First-principles data

We ran HSE06 on r²SCAN geometries on a Ga atom (bonded to 4 O; to 5 O without the defect; 2.39 Å from the defect) at an O vacancy holding one H (charge +1; as H on metal; the missing O was bonded to 3 Ga; nearest metals Ga at 1.7 Å, Ga at 1.8 Å, Ga at 2.4 Å, Ga at 3.0 Å and Ga at 3.1 Å) in amorphous Ga2O3 (remark: such values missed their lab check; a learned potential made the glass; includes a lasting rearrangement of the glass) and found that its gallium-71 quadrupolar coupling C_Q is -22.6 MHz.

When a free-standing rutile (P42/mnm) SnO2(100) slab with 6 cation layers (cell: 2×1, cell area: 30 Å², NH3 uptake: 2 per face per cell) is calculated with one-shot HSE06 on r²SCAN+rVV10 orbitals and geometries (remark: not checked against measurements; sensitive to the arrangement of H), the IP − IP_bare (each from the bulk valence band edge and averaged over both faces) is -3.51 eV.

We ran HSE on N_i in β-silicon nitride (spin-polarized, total moment 1 μB at charge state -2 and 0 μB at charge state -3, not the lowest-energy structure but a metastable one at charge state -2) (remark: one charge is never the lowest (negative U); an unsure charge correction; such energies were too low in their lab check) and found that its vertical transition energy for radiative electron capture, initial charge state -2 is 2.76 eV and its E_opt (vertical), hole photoionization to the valence band from charge -2 is 3.01 eV.

When a free pair of neutral titanium and barium atoms (most stable electronic state found within the spin-unrestricted approach) is calculated with scalar-relativistic LDA (remark: unlike r2SCAN's), the N_α − N_β at R = 2 Å is 0.00.

When the reaction MoO2Cl2 → MoO2Cl* + Cl* (dissociative adsorption) on uncovered Cu(111) surface (surface cell area 0.88 nm²) is calculated with r²SCAN+rVV10 (remark: the saddle covers only a later part of the step), the Bader charge of the reacting Cu atom at the transition state is 0.04 e, the Bader charge of the reacting Mo atom at the transition state is 1.98 e and the Bader charge of the reacting Cl atom at the transition state is -0.55 e.

When the etch step *In + *OH + HF(g) + NH3(g) → *In-F + H2O(g) + NH3(g) (HF turning OH into H2O, with NH3 as the proton's relay, with its F going to In) on a-InGaZnO4, surface OH number density = 6.9 per nm² (surface unit cell of 1.16 nm²) is calculated with HSE06-D3(BJ)//r²SCAN+rVV10 (remark: not checked against measurements; a barrierless path may exist; a higher saddle may lie on the way; one patch of a glass that a learned potential made; the saddle covers only a later part of the step; the surface is metastable, as it has a lower form), the activation energy from the initial state is 0.04 eV and the transition-state energy relative to the separated reactants is -1.56 eV.

When the aqueous cleavage of the Ge-Si bond of Ge(SiH3)2(OH)-SiH3 (a cluster model of SiGe) by HF (3 further explicit waters, etchant at 1 mol/L, direct path with no adduct) is calculated with PBE0-D3(BJ)/SMD//B3LYP-D4 (remark: this method missed its lab check), the complexation free energy at 25 °C (reactant complex minus separated reactants) is 13.6 kJ/mol, the Gibbs free energy of the transition state (Ge–F formation, Ge–Si cleavage, 2 H transfers) relative to the separated reactants at 25 °C is 156.0 kJ/mol and the ΔG of the product complex vs. separated reactants (25 °C) is 10.0 kJ/mol.

When W at the Σ5 (210)[001] symmetric tilt grain boundary in fcc Ir (substituting for Ir, 1.21 solute atoms per nm²) is calculated with PBEsol + Landauer transport (remark: the same calculation in r2SCAN missed its lab check on pure metals' clean boundaries; may not be converged), the solute-induced increase in specific grain boundary resistance is 0.069 fΩ m², the RA product is 0.517 fΩ m², the R̄ is 51.6 % and the area-normalized Landauer conductance is 0.9989 ×10¹⁵ S/m².

We ran RPBE//r²SCAN+rVV10 on the reaction Hf(OCH3)* + 3 F* → Hf vacancy + HfF3(OCH3)(g) at a top Hf atom (originally bonded to 6 F) on amorphous HfF4 (surface unit cell of 1.39 nm²) (remark: not checked against measurements; one site of one small amorphous model) and found that its desorption energy (E_des) of the etch product is 0.88 eV.

When the reaction O-H* + Mo(NtBu)2(NMe2)2 → O-Mo(NtBu)2(NMe2)* + HNMe2 (Mo(NtBu)2(NMe2)2 = bis(tert-butylimido)bis(dimethylamido)molybdenum) at a full inhibitor layer of acetylacetone (enol) (bound by Hacac + OH* → C5H7O2* + H2O; 3.6 per nm²) on non-crystalline Al2O3 with 7.2 surface OH groups per square nanometer (1.11 nm² surface unit cell) is calculated with HSE06-D3(BJ)//r²SCAN+rVV10 (remark: not checked against measurements; a surface atom is drawn up, over an unknown barrier; an unconfirmed saddle; one patch of a glass that a learned potential made; the slab has a lower form), the transition-state energy relative to the separated reactants is 1.06 eV and the ΔE_TS, inhibited minus uninhibited surface, each at its best site is 2.27 eV.

When Ta_Si in titanium disilicide (TiSi2) in Fddd, #70 (chemical potentials bounded by the elemental phases or spontaneous vacancy formation, competing compounds not considered) is calculated with optB86b-vdW on r²SCAN geometries (remark: not checked against measurements), the heat of solution of bulk tantalum at the Ti-rich limit is 0.70 eV and the heat of solution of bulk tantalum at the Si-rich limit is 1.52 eV.

When substitutional Zr on the Al site at the 180° domain wall lying in the (10-10) plane of wurtzite AlN (IDB* boundary (zigzag), defect carrying charge +1, sheet density of one defect per 93 Å², wall translated with a flat profile) is calculated with r²SCAN on r²SCAN+rVV10 geometries (remark: not checked against measurements), the energy barrier for moving the defect-free domain wall over the same wall area is 3.110 eV.

We ran scalar-relativistic MP2 on a free pair of neutral boron and lutetium atoms (state: lowest found, energy reference: free atoms) (remark: not checked against measurements) and found that its E_int at R = 0.15 Å is 10522.2 eV, its E_int at R = 0.2 Å is 5797.0 eV, its E_int at R = 0.25 Å is 3507.2 eV, its E_int at R = 0.35 Å is 1545.2 eV, its E_int at R = 0.4 Å is 1073.2 eV and its E_int at R = 0.45 Å is 761.1 eV.

We ran GGA-PBEsol on Hf0.5Zr0.5O2:La (Pca2₁, 6.25% cation-site substitution, 1.56% of O sites vacant for charge balance) ((001) film, +1% biaxial strain, one Hf15Zr15La2O63 SQS) (remark: not checked against measurements) and found that its calculated band gap (counting any defect levels) is 3.45 eV.

When Mg_Al in zirconium trialuminide (Al3Zr) in I4/mmm, #139 (Al sublattice 4d, Strukturbericht D0_23) is calculated with GGA-PBEsol (remark: not checked against measurements), the formation energy above that of the most favorable Mg site, at the Al-rich extreme where the formation energy of a native defect falls to zero is 1.01 eV, the formation energy above that of the most favorable Mg site, at the Zr-rich extreme where the formation energy of a native defect falls to zero is 0.00 eV and the E_f − E_f,min for Mg sites at mid-range chemical potentials is 0.00 eV.

When the reaction O-H* + SiMe2(nBu)(NMe2) → O-SiMe2(nBu)* + HNMe2 (SiMe2(nBu)(NMe2) = butyl(dimethylamino)dimethylsilane) on non-crystalline HfO2 with 6.7 surface OH groups per square nanometer (A = 1.19 nm², P = 10 Pa) is calculated with transition-state theory on r²SCAN+rVV10 (remark: this method missed its lab check on sticking probabilities; one patch of a glass that a learned potential made), the log10 k_r (reverse reaction, k_r in s⁻¹) at 250 °C is -6.2 and the lg of the reactive collision probability at the surface at 250 °C is -6.9.

We ran rev-vdW-DF2//r²SCAN+rVV10 on the reaction OH* + aniline → NHPh* + H2O (surface group's replacement) on hydroxylated MgO(111) (bridging OH coverage 13.1 nm⁻²) (surface cell area 0.91 nm²) (remark: not checked against measurements; the product isn't quite the equation's) and found that its reaction energy ΔE, separated reactants → separated products is 1.03 eV and its reaction energy from separated reactants to adsorbed products, before desorption is 1.75 eV.

When interstitial Au in 4H-SiC in P63mc (net spin 1 μB at charge 0 and 0 μB at charge -1, in a metastable form at charge 0) is calculated with r²SCAN (remark: one charge is never the lowest (negative U); such barriers missed their lab check, and real ones can be far lower), the classical barrier for electron capture at charge state 0 (configuration-coordinate diagram) is 0.10 eV, the Marcus barrier height for electron trapping at the defect with charge 0 is 0.07 eV and the E_b (Marcus), hole capture, q = -1 is 1.09 eV.

When slip by 1/3[-12-10] on (10-10) in Ti in P63/mmc is calculated with RPBE on r²SCAN geometries (remark: not checked against measurements), the unstable SFE with out-of-plane relaxation only is 293 mJ/m².

We ran transition-state theory on optB88-vdW//r²SCAN+rVV10 on TiCl4 adsorbed on a full inhibitor layer of aniline (bound by aniline → C6H6N* + ½ H2; 1.9 per nm²), less one molecule per cell, on bare Ru(0001) (1.57 nm² cell) (remark: not checked against measurements; with estimated vibrations) and found that its Arrhenius activation energy of molecular desorption at 250 °C is 2.87 eV, its decadic logarithm of the molecular desorption rate constant in s⁻¹ at 150 °C is -16.7, its decadic logarithm of the molecular desorption rate constant in s⁻¹ at 250 °C is -10.1 and its decadic logarithm of the molecular desorption rate constant in s⁻¹ at 350 °C is -5.7.

We ran PBE0-D3(BJ)//ωB97X-D3(BJ) on the gas-phase dissociative electron attachment e⁻ + MgMe(NH2) → MgMe + NH2⁻ (remark: not checked against measurements) and found that its thermodynamic threshold energy at 0 K is 2.85 eV.

When the etch step *GaCl2 + *N + HF(g) + HF(g) → *GaCl2-F + *N-H + HF(g) (HF splitting its H-F bond over GaCl2 and N, with a second HF as the proton's relay) on GaN(0001), with three Cl for every four top Ga atoms (surface unit cell of 1.05 nm²) is calculated with r²SCAN+rVV10 (remark: the polar slab has an unscreened field), the ZPE correction to ΔE_coads of both molecules before reaction is 0.08 eV.

When a free pair of neutral manganese and tellurium atoms (lowest state identified, negative values mean the tellurium end is negative) is calculated with scalar-relativistic r²SCAN, the electric dipole moment μ(r = 0.3 Å) is 2.04 D, the electric dipole moment μ(r = 0.35 Å) is 0.75 D, the electric dipole moment μ(r = 0.4 Å) is 0.97 D, the electric dipole moment μ(r = 0.45 Å) is -1.08 D, the electric dipole moment μ(r = 0.5 Å) is -1.42 D and the electric dipole moment μ(r = 0.6 Å) is -1.70 D.

When the band of the rock of CH3 bonded to N (the 2nd highest in wavenumber of 4 such; 2 modes per cell) at the reacting site before the step O-H* + O-SiMe2(NMe2)* → (O)2SiMe2* + HNMe2 (earlier: SiMe2(NMe2)2 binds at O-H and loses NMe2 as HNMe2) on amorphous SiO2 with 4.1 OH per nm² (1.5 nm² cell) is calculated with r²SCAN+rVV10 (remark: such values missed their lab check in r2SCAN+rVV10; one small patch, and a learned potential made the glass), the harmonic freq. (intensity-weighted avg.) is 1170 1/cm and the harmonic wavenumber with deuterium substituted for hydrogen is 1033 1/cm.